DFT results

Within PBEsol, tungsten migration along a Σ5 [001](210) symmetric tilt grain boundary of bcc-Mo (remark: the same calculation in r2SCAN missed its lab check) is found to have a relative energy of substitutional W, referenced to the most stable W state there of 0.00 eV and an interstitial or interstitialcy W defect energy, with the most stable W state there as zero of 2.13 eV.